Crystal & Space group & System & experiment & Functional & Remark & Result \\
\hline
Si4Ge3Sn & P3m1 & - & - & PBEsol & - & DOS within ~0.4 eV of E_F 0.119 states/eV per atom \\
TiInO3 & R3c, rhombohedral & - & - & SCAN & - & DOS within ~0.4 eV of E_F 0.417 states/eV per atom \\
Nb2Mo4IrPt & Pm & - & - & r2SCAN+D3(BJ) & - & DOS within ~0.4 eV of E_F 0.991 states/eV per atom \\
TaPbS2 & P63/mmc & Ga substituting for Pb, 25% Ga & - & PBE & - & DOS within ~0.4 eV of E_F 0.352 states/eV per atom \\
TiW & Pm-3m, cubic & neutral missing Ti atom, 32-atom cell & - & PBE & - & DOS within ~0.4 eV of E_F 1.092 states/eV per atom \\
SiGe & Iba2 & neutral Si vacancy, 32-atom cell & - & PBEsol & - & DOS within ~0.4 eV of E_F 0.207 states/eV per atom \\
Na2In3Sn2Pb & Pmmm, orthorhombic & - & - & PBE & - & DOS within ~0.4 eV of E_F 0.487 states/eV per atom; energy relative to the composition-weighted average of Na2In3Pb3 and Na2In3Sn3 in their Pmmm forms 2.588 meV per atom \\
Pt2Pd4Si3 & Amm2, orthorhombic & Sb-on-Si substitution (next to 5 Pd and 4 Pt), 8.33% Sb & - & PBEsol & - & DOS within ~0.4 eV of E_F 0.179 states/eV per atom \\
C15 ZrFe2 & Fd-3m & - & ordered moment 1.56 μB (MgCu2 type, for Fe) & PBEsol & - & DOS within ~0.4 eV of E_F 0.955 states/eV per atom; spin polarization around the Fermi energy -15.22 %; maximum site-projected spin moment 1.730 μ_B \\
Mn2CdSi & P4/mmm, tetragonal & In-on-Si substitution, 25% In & - & PBE & - & DOS within ~0.4 eV of E_F 0.639 states/eV per atom; spin polarization around the Fermi energy -37.88 %; total spin moment m_s of the cell 18.61 μ_B; maximum site-projected spin moment 2.305 μ_B \\
AuAg2 & P-3m1 & - & - & PBEsol & doubtful & DOS within ~0.4 eV of E_F 0.270 states/eV per atom \\
CoRu & P4/mmm & - & - & PBE & - & DOS within ~0.4 eV of E_F 1.434 states/eV per atom; spin polarization around the Fermi energy -2.36 %; maximum site-projected spin moment 0.771 μ_B; ħω_p (directional average) 7.811 eV; ab-plane unscreened plasma frequency 7.949 eV; ħω_p,c 7.528 eV \\
FePdNi2 & P4/mmm & neutral Ni-on-Pd antisite, 32-atom cell & - & PBEsol & - & DOS within ~0.4 eV of E_F 0.869 states/eV per atom; spin polarization around the Fermi energy -61.45 %; total spin moment m_s of the cell 38.09 μ_B; maximum site-projected spin moment 3.050 μ_B \\
MgHfB4 & Pmmm & Cd substituting for Mg, 1 in 4 & - & r2SCAN & - & DOS within ~0.4 eV of E_F 0.188 states/eV per atom \\
Ta2PdS6 & - & W substituting for Ta in a sheet, 25% W & - & PBE & - & DOS within ~0.4 eV of E_F 0.180 states/eV per atom \\
hexagonal diamond Sn & P63/mmc & As substituting for Sn, 6.25% As & - & PBE & - & DOS within ~0.4 eV of E_F 0.224 states/eV per atom \\
NbMoAl6 & P4/mmm, tetragonal & neutral interstitial O atom, 32-atom cell & - & PBE & doubtful & DOS within ~0.4 eV of E_F 0.368 states/eV per atom \\
FeCo2NiB2 & Cm, monoclinic & - & - & PBEsol & - & DOS within ~0.4 eV of E_F 1.029 states/eV per atom; spin polarization around the Fermi energy -41.94 %; maximum site-projected spin moment 1.862 μ_B; energy relative to the composition-weighted average of Fe3NiB2 and Co3NiB2 in their Fmm2 forms 7.340 meV per atom \\
TiMo2SiC4 & P3m1, trigonal & Ta-on-Mo substitution (site 4 of 4), 25% Ta & - & vdW-DF-cx & - & DOS within ~0.4 eV of E_F 0.488 states/eV per atom \\
cubic Laves phase HfFe2 & - & Mo-on-Fe substitution, 1 in 16 & - & r2SCAN & - & DOS within ~0.4 eV of E_F 0.532 states/eV per atom; spin polarization around the Fermi energy 3.92 %; total spin moment m_s of the cell 26.98 μ_B; maximum site-projected spin moment 2.405 μ_B \\
rock-salt ZrP & - & neutral missing P atom, 32-atom cell & - & PBEsol & - & DOS within ~0.4 eV of E_F 0.472 states/eV per atom \\
Ti8CN3 & Cmmm, orthorhombic & - & - & PBEsol & - & DOS within ~0.4 eV of E_F 0.533 states/eV per atom; Hill shear modulus 130.4 GPa; VRH-averaged elastic modulus E 324.9 GPa; ν_VRH 0.246; longitudinal wave speed c_L in a polycrystal 8.849 km s⁻¹; S-wave velocity of the polycrystalline material 5.136 km s⁻¹ \\
Ba2FeNbO6 & P4/mmm, tetragonal & neutral Fe self-interstitial, 30-atom cell & - & PBEsol & not the ground state & DOS within ~0.4 eV of E_F 0.330 states/eV per atom; spin polarization around the Fermi energy -58.25 %; total spin moment m_s of the cell 12.45 μ_B; maximum site-projected spin moment 3.141 μ_B \\
CoNi3Si4 & R3, rhombohedral & Al-on-Si substitution (next to 1 Co, 6 Ni and 6 Si), 25% Al & - & r2SCAN & doubtful: the average over energy may be far from the value at the Fermi level itself, and can even change the other way & DOS within ~0.4 eV of E_F 0.307 states/eV per atom \\